Computed values

Q: What does r2SCAN with spin–orbit coupling give for V2GaC in P63/mmc (r2SCAN structure)?
A: The ρ₀λ product along a (constant mean free path approximation) is 9.92 ×10⁻¹⁶ Ω m², the (ρ₀λ)_c, constant mean free path is 19.7 ×10⁻¹⁶ Ω m² and the constant-mean-free-path ρλ (harmonic mean over the three principal axes) is 11.9 ×10⁻¹⁶ Ω m².

Q: What does r²SCAN give for HfPdGe in P21/m (r2SCAN structure, axes b < a < c)?
A: The constant-mean-free-path ρλ (harmonic mean over the three principal axes) is 51.9 ×10⁻¹⁶ Ω m².

Task: estimate the GGA-PBEsol result for orthorhombic Ta2NiSe5 in Cmcm (r2SCAN structure, axes a < b < c) (remark: without dispersion, so weakly bound layers or chains may lie too far apart).
Answer: ρ₀λ product along a (constant mean free path approximation) 38.4 ×10⁻¹⁶ Ω m², (ρ₀λ)_b, constant mean free path 764 ×10⁻¹⁶ Ω m², (ρ₀λ)_c, constant mean free path 360 ×10⁻¹⁶ Ω m² and constant-mean-free-path ρλ (harmonic mean over the three principal axes) 99.7 ×10⁻¹⁶ Ω m²

Task: estimate the r²SCAN result for hexagonal LaAg3Al2 in P6/mmm (r2SCAN structure).
Answer: ρ₀λ product along a (constant mean free path approximation) 16.6 ×10⁻¹⁶ Ω m², (ρ₀λ)_c, constant mean free path 11.4 ×10⁻¹⁶ Ω m² and constant-mean-free-path ρλ (harmonic mean over the three principal axes) 14.4 ×10⁻¹⁶ Ω m²

Task: estimate the GGA-PBEsol result for MgAu2Ga in P63/mmc (remark: not checked against measurements).
Answer: ρ₀λ product along a (constant mean free path approximation) 11.2 ×10⁻¹⁶ Ω m², (ρ₀λ)_c, constant mean free path 25.6 ×10⁻¹⁶ Ω m² and direction-averaged ρ₀λ product (constant mean free path approximation) 13.8 ×10⁻¹⁶ Ω m²

Q: What does LAK give for GaNb4S8 in F-43m (r2SCAN structure)?
A: The ρλ at constant λ is 44.3 ×10⁻¹⁶ Ω m².

Task: estimate the r²SCAN result for TaRh2 in Pnma (r2SCAN structure, axes b < a < c).
Answer: ρ₀λ product along a (constant mean free path approximation) 31.1 ×10⁻¹⁶ Ω m², (ρ₀λ)_b, constant mean free path 25.1 ×10⁻¹⁶ Ω m², (ρ₀λ)_c, constant mean free path 18.0 ×10⁻¹⁶ Ω m² and constant-mean-free-path ρλ (harmonic mean over the three principal axes) 23.5 ×10⁻¹⁶ Ω m²

Task: estimate the GGA-PBEsol result for orthorhombic SrAg in Pnma (r2SCAN structure, axes b < c < a).
Answer: ρ₀λ product along a (constant mean free path approximation) 20.6 ×10⁻¹⁶ Ω m², (ρ₀λ)_b, constant mean free path 17.6 ×10⁻¹⁶ Ω m², (ρ₀λ)_c, constant mean free path 30.8 ×10⁻¹⁶ Ω m² and constant-mean-free-path ρλ (harmonic mean over the three principal axes) 21.8 ×10⁻¹⁶ Ω m²

Task: estimate the LAK result for Lu3TlC in Pm-3m (r2SCAN structure) (remark: its Fermi surface is small, so slight doping could change this greatly).
Answer: ρλ at constant λ 178 ×10⁻¹⁶ Ω m²

Q: What does HSE give for pyrite-type PtBi2 in Pa-3 (r2SCAN structure) (remark: without dispersion, so weakly bound layers or chains may lie too far apart)?
A: The ρλ at constant λ is 30.8 ×10⁻¹⁶ Ω m².

Q: What does GGA-PBEsol give for tetragonal LuCoGa5 in P4/mmm (r2SCAN structure)?
A: The ρ₀λ product along a (constant mean free path approximation) is 13.4 ×10⁻¹⁶ Ω m², the (ρ₀λ)_c, constant mean free path is 23.7 ×10⁻¹⁶ Ω m² and the constant-mean-free-path ρλ (harmonic mean over the three principal axes) is 15.7 ×10⁻¹⁶ Ω m².

Task: estimate the r2SCAN with spin–orbit coupling result for hexagonal LaPdAs in P63/mmc (r2SCAN structure).
Answer: ρ₀λ product along a (constant mean free path approximation) 106 ×10⁻¹⁶ Ω m², (ρ₀λ)_c, constant mean free path 397 ×10⁻¹⁶ Ω m² and constant-mean-free-path ρλ (harmonic mean over the three principal axes) 140 ×10⁻¹⁶ Ω m²

Task: estimate the LAK result for beta-NbPd3 in Pmmn (r2SCAN structure, axes c < a < b).
Answer: ρ₀λ product along a (constant mean free path approximation) 9.43 ×10⁻¹⁶ Ω m², (ρ₀λ)_b, constant mean free path 57.3 ×10⁻¹⁶ Ω m², (ρ₀λ)_c, constant mean free path 34.6 ×10⁻¹⁶ Ω m² and constant-mean-free-path ρλ (harmonic mean over the three principal axes) 19.7 ×10⁻¹⁶ Ω m²

Task: estimate the GGA-PBEsol result for bcc Rb (r2SCAN structure).
Answer: ρλ at constant λ 26.4 ×10⁻¹⁶ Ω m²

Task: estimate the HSE result for orthorhombic Hf3AlN in Cmcm (r2SCAN structure, axes a < c < b).
Answer: ρ₀λ product along a (constant mean free path approximation) 8.19 ×10⁻¹⁶ Ω m², (ρ₀λ)_b, constant mean free path 61.2 ×10⁻¹⁶ Ω m², (ρ₀λ)_c, constant mean free path 19.0 ×10⁻¹⁶ Ω m² and constant-mean-free-path ρλ (harmonic mean over the three principal axes) 15.7 ×10⁻¹⁶ Ω m²

Task: estimate the r2SCAN with spin–orbit coupling result for YAuGe in P63mc (r2SCAN structure).
Answer: ρ₀λ product along a (constant mean free path approximation) 116 ×10⁻¹⁶ Ω m², (ρ₀λ)_c, constant mean free path 262 ×10⁻¹⁶ Ω m² and constant-mean-free-path ρλ (harmonic mean over the three principal axes) 142 ×10⁻¹⁶ Ω m²

Task: estimate the GGA-PBEsol result for tetragonal YRh2Si2 in I4/mmm (r2SCAN structure).
Answer: ρ₀λ product along a (constant mean free path approximation) 18.6 ×10⁻¹⁶ Ω m², (ρ₀λ)_c, constant mean free path 11.1 ×10⁻¹⁶ Ω m² and constant-mean-free-path ρλ (harmonic mean over the three principal axes) 15.2 ×10⁻¹⁶ Ω m²

Task: estimate the LAK result for hexagonal Zr5AgPb3 in P63/mcm (r2SCAN structure).
Answer: ρ₀λ product along a (constant mean free path approximation) 45.2 ×10⁻¹⁶ Ω m², (ρ₀λ)_c, constant mean free path 11.6 ×10⁻¹⁶ Ω m² and constant-mean-free-path ρλ (harmonic mean over the three principal axes) 23.0 ×10⁻¹⁶ Ω m²

Task: estimate the GGA-PBEsol result for hexagonal YMgTl in P-62m (r2SCAN structure).
Answer: ρ₀λ product along a (constant mean free path approximation) 156 ×10⁻¹⁶ Ω m², (ρ₀λ)_c, constant mean free path 58.9 ×10⁻¹⁶ Ω m² and constant-mean-free-path ρλ (harmonic mean over the three principal axes) 101 ×10⁻¹⁶ Ω m²

Q: What does HSE give for Sr3Au2 in R-3 (r2SCAN structure)?
A: The ρ₀λ product along a (constant mean free path approximation) is 40.0 ×10⁻¹⁶ Ω m², the (ρ₀λ)_c, constant mean free path is 25.5 ×10⁻¹⁶ Ω m² and the constant-mean-free-path ρλ (harmonic mean over the three principal axes) is 33.6 ×10⁻¹⁶ Ω m².

Q: What does HSE give for ScPdGe in P-62m (r2SCAN structure)?
A: The ρ₀λ product along a (constant mean free path approximation) is 17.8 ×10⁻¹⁶ Ω m², the (ρ₀λ)_c, constant mean free path is 10.3 ×10⁻¹⁶ Ω m² and the constant-mean-free-path ρλ (harmonic mean over the three principal axes) is 14.3 ×10⁻¹⁶ Ω m².

Task: estimate the LAK result for Zr2Ni12P7 in P-6 (r2SCAN structure).
Answer: ρ₀λ product along a (constant mean free path approximation) 58.9 ×10⁻¹⁶ Ω m², (ρ₀λ)_c, constant mean free path 23.3 ×10⁻¹⁶ Ω m² and constant-mean-free-path ρλ (harmonic mean over the three principal axes) 39.0 ×10⁻¹⁶ Ω m²

Q: What does GGA-PBEsol give for hexagonal KHgAs in P63/mmc (r2SCAN structure) (remark: without dispersion, so weakly bound layers or chains may lie too far apart; its Fermi surface is small, so slight doping could change this greatly; it has a gap, or nearly one, in some functional, so may be no metal)?
A: The ρ₀λ product along a (constant mean free path approximation) is 272 ×10⁻¹⁶ Ω m², the (ρ₀λ)_c, constant mean free path is 4170 ×10⁻¹⁶ Ω m² and the constant-mean-free-path ρλ (harmonic mean over the three principal axes) is 395 ×10⁻¹⁶ Ω m².

Task: estimate the r2SCAN with spin–orbit coupling result for hexagonal Zr5GaSn3 in P63/mcm (r2SCAN structure).
Answer: ρ₀λ product along a (constant mean free path approximation) 35.5 ×10⁻¹⁶ Ω m², (ρ₀λ)_c, constant mean free path 13.2 ×10⁻¹⁶ Ω m² and constant-mean-free-path ρλ (harmonic mean over the three principal axes) 22.7 ×10⁻¹⁶ Ω m²

Task: estimate the r2SCAN with spin–orbit coupling result for h-ZrRuP in P-62m (r2SCAN structure).
Answer: ρ₀λ product along a (constant mean free path approximation) 33.7 ×10⁻¹⁶ Ω m², (ρ₀λ)_c, constant mean free path 7.95 ×10⁻¹⁶ Ω m² and constant-mean-free-path ρλ (harmonic mean over the three principal axes) 16.2 ×10⁻¹⁶ Ω m²

Task: estimate the r²SCAN result for orthorhombic Tl2PdSe2 in Pbam (r2SCAN structure, axes c < a < b) (remark: without dispersion, so weakly bound layers or chains may lie too far apart; its Fermi surface is small, so slight doping could change this greatly; it has a gap, or nearly one, in some functional, so may be no metal).
Answer: ρ₀λ product along a (constant mean free path approximation) 1240 ×10⁻¹⁶ Ω m², (ρ₀λ)_b, constant mean free path 554 ×10⁻¹⁶ Ω m², (ρ₀λ)_c, constant mean free path 692 ×10⁻¹⁶ Ω m² and constant-mean-free-path ρλ (harmonic mean over the three principal axes) 740 ×10⁻¹⁶ Ω m²

Task: estimate the LAK result for cubic CrGa4 in Im-3m (r2SCAN structure).
Answer: ρλ at constant λ 117 ×10⁻¹⁶ Ω m²

Q: What does GGA-PBEsol give for hexagonal SrAg5 in P6/mmm (remark: not checked against measurements)?
A: The ρ₀λ product along a (constant mean free path approximation) is 14.7 ×10⁻¹⁶ Ω m², the (ρ₀λ)_c, constant mean free path is 8.30 ×10⁻¹⁶ Ω m² and the direction-averaged ρ₀λ product (constant mean free path approximation) is 11.7 ×10⁻¹⁶ Ω m².

Q: What does r2SCAN with spin–orbit coupling give for cubic Ir3Ge7 in Im-3m (r2SCAN structure)?
A: The ρλ at constant λ is 90.4 ×10⁻¹⁶ Ω m².

Q: What does GGA-PBEsol give for tetragonal SrNb4O6 in P4/mmm (r2SCAN structure)?
A: The ρ₀λ product along a (constant mean free path approximation) is 16.7 ×10⁻¹⁶ Ω m², the (ρ₀λ)_c, constant mean free path is 375 ×10⁻¹⁶ Ω m² and the constant-mean-free-path ρλ (harmonic mean over the three principal axes) is 24.6 ×10⁻¹⁶ Ω m².

Q: What does LAK give for orthorhombic Y3Ge5 (r2SCAN structure, axes a < c < b)?
A: The ρ₀λ product along a (constant mean free path approximation) is 34.0 ×10⁻¹⁶ Ω m², the (ρ₀λ)_b, constant mean free path is 19.2 ×10⁻¹⁶ Ω m², the (ρ₀λ)_c, constant mean free path is 56.5 ×10⁻¹⁶ Ω m² and the constant-mean-free-path ρλ (harmonic mean over the three principal axes) is 30.3 ×10⁻¹⁶ Ω m².

Q: What does r²SCAN give for orthorhombic MoCoB in Pnma (r2SCAN structure, axes b < a < c)?
A: The ρ₀λ product along a (constant mean free path approximation) is 42.9 ×10⁻¹⁶ Ω m², the (ρ₀λ)_b, constant mean free path is 25.8 ×10⁻¹⁶ Ω m², the (ρ₀λ)_c, constant mean free path is 41.7 ×10⁻¹⁶ Ω m² and the constant-mean-free-path ρλ (harmonic mean over the three principal axes) is 34.9 ×10⁻¹⁶ Ω m².